Calculated properties

* thallium hexachlorostannate in Fm-3m, cubic: PBE mean electron mass 0.55 electron masses
* Ca3Cu2O4Cl2 in I4/mmm, tetragonal, ε_biax = -1% in the (001) plane: PBE lattice constant a 3.840 Å, lattice constant c 22.43 Å, density 3.837 g/cm³, mean distance to the nearest neighbour 2.249 Å, shortest distance from O to its first shell of neighbours 1.922 Å, longest distance from O to its first shell of neighbours 1.922 Å [experimental value: unstrained Ca3Cu2O4Cl2 (I4/mmm): a = 3.863 Å (powder)]